{"compound": "BaPd₂Sn₂", "space_group": "C2/m", "system": "uniaxial strain ε = +2.4% along [100]", "method": "HSE06", "calculated band-gap energy [eV]": 0.00}
{"compound": "AlF₆Y", "space_group": "Fm3̄m", "system": "biaxially strained by +1.5% in the (001) plane", "method": "PBEsol", "calculated band-gap energy [eV]": 7.27}
{"compound": "CO₂", "space_group": "P4₂/mnm", "system": "pressurized to 2 GPa", "method": "rVV10", "softest optical mode frequency at q = 0 (negative if unstable) [1/cm]": 127.6}
{"compound": "As₂GaIn₄P₃", "space_group": "R3m", "method": "PET-OMat-S (machine-learned potential)", "volume per atom [Å3/atom]": 26.6}
{"compound": "As₂Ba₄BrH", "space_group": "R3̄m", "system": "under biaxial strain of +3% in the (0001) plane, other dimensions fixed", "method": "r²SCAN+D4", "ε(0)": 19.8}
{"compound": "BaCa₂Mg", "space_group": "Fm3̄m", "method": "PBEsol", "DOS near E_F (about ±0.2 eV) [states/eV per atom]": 0.770, "G_VRH [GPa]": 12.22, "Young's modulus E in the Hill approximation [GPa]": 29.73, "elastic stiffness c11 [GPa]": 26.58, "elastic stiffness c12 [GPa]": 12.99, "elastic stiffness c44 [GPa]": 18.08}
{"compound": "AlBN₂", "space_group": "R3m", "system": "biaxially strained by +3% in the (0001) plane", "method": "PBEsol", "volume per atom [Å3/atom]": 8.6}
{"compound": "Au₂Cu₂InSn", "space_group": "I4mm", "method": "MACE-MPA-0 (machine-learned potential)", "G_VRH [GPa]": 20.49, "Young's modulus E in the Hill approximation [GPa]": 56.66, "elastic stiffness c11 [GPa]": 99.64, "elastic stiffness c12 [GPa]": 62.09, "elastic stiffness c13 [GPa]": 71.60, "elastic stiffness c33 [GPa]": 121.9}
{"compound": "MgMoRh₂", "space_group": "P4/mmm", "method": "r2SCAN", "calculated band-gap energy [eV]": 0.00}
{"compound": "AsF₅KORb", "space_group": "Imm2", "method": "r2SCAN", "ε(0)": 5.3}
{"compound": "PtTeF2", "space_group": "P21/m", "method": "DSH", "calculated band-gap energy [eV]": 2.24}
{"compound": "F₆MoSb", "space_group": "R3̄", "method": "HSE06", "remark": "doubtful: it relaxed to a cell whose proportions differ from the given one's by over 8%", "softest optical mode frequency at q = 0 (negative if unstable) [1/cm]": 51.51}
{"compound": "SbScSe", "space_group": "P4/nmm", "system": "uniaxial strain ε = +1.5% along [001]", "method": "r2SCAN", "DOS near E_F (about ±0.2 eV) [states/eV per atom]": 0.410, "energy relative to the unstrained structure [meV per atom]": 1.604, "uniaxial stress σ (positive in tension) [GPa]": 1.445}
{"compound": "AgGaHP", "space_group": "P3m1", "method": "PBEsol", "volume per atom [Å3/atom]": 15.2}
{"compound": "wurtzite BeTe", "space_group": "P6₃mc", "method": "LDA", "calculated band-gap energy [eV]": 2.06, "lab value": "BeTe (zinc blende, F-43m): band gap 2.8 eV (300 K, indirect, optical reflection)"}
{"compound": "Pt2Si", "space_group": "I4/mmm", "method": "HISS", "calculated band-gap energy [eV]": 0.00}
{"compound": "RhSn₂", "space_group": "I4/mcm", "system": "under biaxial strain of +3% in the (110) plane, other dimensions fixed", "method": "r2SCAN", "mean NN distance [angstrom]": 2.843, "d_min(Rh–first shell) [angstrom]": 2.829, "distance from Rh to its farthest first-shell neighbor [angstrom]": 2.940}
{"compound": "C₄Nb₂SiTi", "space_group": "P3m1", "system": "+1.5% [11̄00]/[0001] shear strain", "method": "PBEsol", "calculated band-gap energy [eV]": 0.00}
{"compound": "V3Ir", "space_group": "Fm-3m", "method": "PBEsol", "DOS near E_F (about ±0.2 eV) [states/eV per atom]": 0.749, "average electron speed at the Fermi level [10⁵ m/s]": 2.750, "direction-averaged ω_p [eV]": 3.485, "directionally averaged resistivity–mean free path product [10⁻¹⁶ Ω m²]": 13.04}
{"compound": "YNi6P4", "space_group": "P-6m2", "method": "PBEsol", "remark": "without LO-TO splitting", "highest Γ-point phonon frequency [1/cm]": 382}
{"compound": "CuPt₂Zn", "space_group": "I4̄m2", "method": "r2SCAN", "DOS near E_F (about ±0.2 eV) [states/eV per atom]": 0.587, "average electron speed at the Fermi level [10⁵ m/s]": 4.570, "direction-averaged ω_p [eV]": 5.512, "unscreened plasma energy in the basal plane [eV]": 5.314, "c-axis Drude plasma frequency [eV]": 5.889, "directionally averaged resistivity–mean free path product [10⁻¹⁶ Ω m²]": 9.775}
{"compound": "Hg2SnSiSb4", "space_group": "I-4", "method": "r2SCAN", "density [g/cc]": 6.592, "mean NN distance [angstrom]": 2.689, "lattice parameter a [angstrom]": 6.439, "lattice parameter c [angstrom]": 12.58, "mean distance d_avg of the 4 nearest atoms from the Sb site [angstrom]": 2.770}
{"compound": "Hf₃Sb", "space_group": "Pm3̄m", "method": "BEEF-vdW", "volume per atom [Å3/atom]": 21.6}
{"compound": "MnPtBr6", "space_group": "R-3", "method": "MS1", "remark": "doubtful: it includes the strain energy of another functional's geometry", "ΔE_f [eV atom⁻¹]": -0.53}
{"compound": "AcLuS₃", "space_group": "Cmcm", "method": "r2SCAN", "remark": "without LO-TO splitting", "highest Γ-point phonon frequency [1/cm]": 352}
{"compound": "cinnabar-type HgO", "system": "biaxially strained by +4.5% in the (112̄0) plane", "method": "LDA (VWN)", "calculated band-gap energy [eV]": 1.41, "lab value": "unstrained HgO (montroydite, Pnma): band gap 1.9 eV"}
{"compound": "MgMoTeO6", "space_group": "P312", "method": "PBEsol", "ΔE_f [eV atom⁻¹]": -1.77}
{"compound": "CoSiV", "space_group": "F4̄3m", "method": "PBEsol+DMFT", "largest persistent d-electron local moment in the paramagnet [μ_B]": 0.000, "maximum equal-time d-shell moment [μ_B]": 1.831}
{"compound": "Cd₂HgMg₃S₆", "space_group": "P3m1", "method": "PBEsol", "bulk elastic modulus [GPa]": 59}
{"compound": "zinc-blende GeSn", "method": "r2SCAN", "lattice parameter a [angstrom]": 6.129, "density [g/cc]": 5.520, "mean NN distance [angstrom]": 2.654, "avg. distance from Sn to its 4 NNs [angstrom]": 2.654}
{"compound": "Ag₆Ca₃Ge₂Sr", "space_group": "R3m", "method": "PBEsol", "remark": "doubtful: it relaxed to a cell whose proportions differ from the given one's by over 8%", "DOS near E_F (about ±0.4 eV) [states/eV per atom]": 0.524}
{"compound": "Cs2CaH2F2", "space_group": "I4/mmm", "method": "r2SCAN", "ΔE_f [eV atom⁻¹]": -1.99}